According to r2SCAN, ScVSi in P4/nmm, #129 has a ρ_calc of 4.14 g cm⁻³, a decomposition energy (negative if stable) of 2 meV atom⁻¹, a cohesive energy of the solid of 5.14 eV atom⁻¹ and an electronic DOS g(EF) of 0.50 per eV per atom.

At the r2SCAN level, TaZnGa2 in P4/mmm shows a net spin moment of 0.00 μB per atom.